First-principles data

Within rev-vdW-DF2, the elementary step cyclo[CH2CH2CH2CH2CH2CH2]* → cyclo[CH2CH2CH2CH2CH2CH]* + H* on the Ru(0001) surface (remark: not checked against measurements) is found to have a reaction energy (each species adsorbed separately) of -0.12 eV.
Within optB88-vdW//rev-vdW-DF2, the adsorbed-state conversion of Ti(NH)F2 into Ti(HF)NF on (100)-oriented TiN with nitrogen/titanium surface termination (remark: this method puts whole depositions too far uphill) is found to have a reaction energy (each species adsorbed separately) of 2.67 eV.
Within r2SCAN+rVV10, the ligand transfer Cl* + H(Me2amd) → Me2amd* + HCl (Me2amd = N,N'-dimethylacetamidinate), which hands Me2amd to a top Cu atom (originally bonded to 4 Cl) on CuCl2(001) facet (surface area of 1.67 nm² per cell) (remark: not checked against measurements; a lower magnetic state may exist; a surface atom is also pulled from its site; its electronic state is in doubt) is found to have a reaction energy (from the separated reactants to the adsorbed products, before desorption) of 1.42 eV.
Within optB88-vdW//r2SCAN+rVV10, the reaction PhCOOH → C7H5O2* + H* (by C-H scission; PhCOOH = benzoic acid) on bare Cu(111) (0.88 nm² cell) (remark: not checked against measurements) is found to have a reaction energy (from the separated reactants to the adsorbed products) of 0.43 eV.
the reaction CNH2* → NH2* + C* on Rh(111) was studied in rev-vdW-DF2 (remark: not checked against measurements), where its reaction energy (each species adsorbed separately) equals 0.33 eV.
Within optB88-vdW//rev-vdW-DF2, *CH2OH → *CHOH + *H over Mo(321) (remark: not checked against measurements) is found to have a reaction energy (each species adsorbed separately) of -0.11 eV.
Within HSE06-D3(BJ)//r2SCAN+rVV10, the etch step (*Si)2(*SiH)SiI + HI(g) → (*Si)2SiI2 + *SiH2 (HI breaking the Si-Si dimer bond) on Si(100)-2×1 with the dangling bond of every dimer atom saturated by one H (simulation cell of 1.18 nm²) (remark: not checked against measurements) is found to have a reaction energy (from the separated reactants to the product) of -0.41 eV.
The reaction N-H* + APTES → N-Si(OEt)2(C3H8N)* + EtOH (APTES = (3-aminopropyl)triethoxysilane) on amorphous Si3N4 with 4.3 NH2 and 4.3 NH per nm² (1.16 nm² cell) was studied in r2SCAN+rVV10 (remark: not checked against measurements; its edge-sharing tetrahedra may be unusually reactive; one patch of a glass that a learned potential made; the slab has a lower form), where its reaction energy (from the separated reactants to the adsorbed products) equals -0.57 eV, its reaction energy (from the separated reactants to the separated products) equals 0.10 eV, its reaction energy (from the separated reactants to the separated products, with the surface annealed) equals -0.16 eV and its desorption energy of the gaseous product equals 0.67 eV.